cubic IrLi$_{2}$Sn (F$\bar{4}$3m) | linear response in PBEsol | electron-phonon coupling λ: 0.35
tetragonal ordered LiSn$_{0.5}$Ge$_{0.5}$ (P4/mmm) | linear response in PBEsol | electron-phonon coupling λ: 0.60
tetragonal BaP$_{2}$Ru$_{2}$ (I4/mmm) | linear response in r2SCAN | electron-phonon coupling λ: 0.22
hexagonal CaRh$_{6}$Sb$_{4}$ (P$\bar{6}$m2) | linear response in PBEsol | electron-phonon coupling λ: 0.30
tetragonal AlSi$_{2}$Tc$_{2}$ (I4/mmm) | linear response in PBEsol | electron-phonon coupling λ: 0.71